Simulation summary

Within r2SCAN, O_i in a supercell of m-HfO₂(010) between TiN(001) electrode slabs with an added 7.5 O per nm² (in the electrode, 2.4 Å from interface 1, 9.4×10¹³ cm⁻²) (remark: one site in one model; the defect moves or rebonds away from this site; includes a wider rearrangement of the stack; only its sign was checked against measurements) is found to have a shift of the electron barrier (positive if the effective work function rises) of 0.02 eV.
Hf-site Si in an o-phase Hf₀.₅Zr₀.₅O₂ capacitor with W(001) top and bottom electrodes (z = 1.0 Å from the electrode's outer plane, interface 1, 6 O coordination, 7.5×10¹³ cm⁻²) was studied in PBEsol (remark: one site in one model; the defect moves or rebonds away from this site; includes a wider rearrangement of the stack; the oxide holds a little charge at the Fermi level; only its sign was checked against measurements), where its shift of the electron barrier (positive if the effective work function rises) equals 0.12 eV.
Within PBEsol, interstitial N in a stack of orthorhombic Hf0.5Zr0.5O2 between TiN(111) electrodes with 5.6 more O per nm² (1.4 Å from the outermost electrode layer at interface 2, areal density 6.3×10¹³ cm⁻²) (remark: one site in one model; the defect moves or rebonds away from this site; the oxide holds a little charge at the Fermi level; only its sign was checked against measurements) is found to have a shift of the electron barrier (positive if the effective work function rises) of 0.28 eV.
hydrogen on oxygen's site in a stack of monoclinic ZrO₂(010) sandwiched between TiN(001) electrodes (interface #1, 1.8 Å from the electrode's outermost atomic layer, first shell of 1 Ti and 2 Zr, 9.2×10¹³/cm²) was studied in r2SCAN (remark: one site in one model; the oxide holds a little charge at the Fermi level; only its sign was checked against measurements), where its shift of the electron barrier (positive if the effective work function rises) equals -0.06 eV.